Simulation summary

With HSE12s, we obtain for C4 Ta3 Zr5 [Cm, monoclinic] a computed band gap of 0.00 eV. With DD-r2SCANH, we obtain for the neutral Cl self-interstitial in Cl2 F2 Pd1 Rb2 [Pmm2, orthorhombic] (28-atom cell) a computed gap between filled and empty levels of 2.963 eV, a net spin moment of the cell of 1 μB and a largest spin moment on one atom of 0.855 μB. With HSE06 hybrid DFT, we obtain for the neutral Ba self-interstitial in ordered Ba0.5Sr0.5Al2O4 [P-31m, trigonal] (42-atom cell) a computed widest gap near the Fermi level of 5.535 eV and a computed gap between filled and empty levels of 0.653 eV. With optPBE-vdW, we obtain for ordered HgSe0.125S0.375Te0.5 [C2, monoclinic] a computed band gap of 0.00 eV. With HSE06 hybrid DFT, we obtain for Ga1 Ni1 Zr4 [I422, tetragonal] a density of states within about 0.2 eV of the Fermi level of 0.829 states/eV per atom. With HSEsol, we obtain for the (0001) surface of Fe3Si [P63/mmc] (8.1 Å film) a computed band gap of 0.00 eV. When bulk Fe3Si (Fm-3m) is measured, the band gap is 0 eV (metallic, no gap). Calculations on ordered In0.4Ga0.6P0.8As0.2 [Cm, monoclinic] with DFT (PBEsol) yield a bulk modulus of 74 GPa. Calculations on an Al substitutional on Sn in P1 Pd6 Sn2 [P31m, trigonal] (1 in 12) with r2SCAN meta-GGA yield a density of states within about 0.4 eV of the Fermi level of 0.239 states/eV per atom.